Computed values

We ran LDA on Bi4P3Cl3 [C2/m] (-0.75% biaxial strain in the (001) plane) and found that its density of electronic states g(E) within roughly 0.2 eV on either side of the Fermi level is 0.311 states/eV per atom.
We ran r2SCAN on HfNb2CN2 [I4mm] and found that its density of electronic states g(E) within roughly 0.2 eV on either side of the Fermi level is 0.284 states/eV per atom.
When ordered PdGe0.25Si0.75 [R3] is calculated with PBEsol, the density of electronic states g(E) within roughly 0.2 eV on either side of the Fermi level is 0.307 states/eV per atom.
We ran MS2 on Mo2Co2NiSi4 [P3m1] and found that its density of electronic states g(E) within roughly 0.2 eV on either side of the Fermi level is 0.467 states/eV per atom.
We ran PBEsol on Pb2NbSnO6 [P4/mmm] and found that its density of electronic states g(E) within roughly 0.2 eV on either side of the Fermi level is 0.360 states/eV per atom.
We ran PW91 on AgCuNiSn [F-43m] (+1% biaxial strain in the (001) plane) and found that its density of electronic states g(E) within roughly 0.2 eV on either side of the Fermi level is 0.415 states/eV per atom, its average vF is 8.070 10⁵ m/s, its strain-induced change in total energy is 0.374 meV per atom and its mean in-plane stress σ∥ (positive = tensile) is 0.418 GPa.
When alpha-MnTe [P63/mmc] (-0.5% uniaxial strain along [1-100]) is calculated with PBE (remark: doubtful), the density of electronic states g(E) within roughly 0.2 eV on either side of the Fermi level is 0.168 states/eV per atom.
When Nb2Ti2CN3 [Cmmm] is calculated with TPSS, the density of electronic states g(E) within roughly 0.2 eV on either side of the Fermi level is 0.403 states/eV per atom.
When Hf2Ta3C5 [R-3m] is calculated with revTPSS, the density of electronic states g(E) within roughly 0.2 eV on either side of the Fermi level is 0.250 states/eV per atom.
We ran r2SCAN on TaWS4 [P-6m2] (+1% biaxial strain in the (0001) plane) and found that its density of electronic states g(E) within roughly 0.2 eV on either side of the Fermi level is 0.388 states/eV per atom.
When PtPdTe2Se2 [Pm] (+2.4% uniaxial strain along [010], other dimensions held) is calculated with PBE, the density of electronic states g(E) within roughly 0.2 eV on either side of the Fermi level is 0.407 states/eV per atom.
When Fe3PtCo2 [P4/mmm] is calculated with PBE, the density of electronic states g(E) within roughly 0.2 eV on either side of the Fermi level is 0.736 states/eV per atom, the near-EF spin polarization is -57.01 % and the largest local spin magnetic moment μ_spin is 2.862 μ_B.